RbCsMgBr2Cl2 (I4mm, #107) was studied in BLYP (remark: doubtful: it includes the strain energy of another functional's geometry), where its formation energy referenced to the I4mm phases of RbCsMgCl4 and RbCsMgBr4 equals -14.24 meV/atom.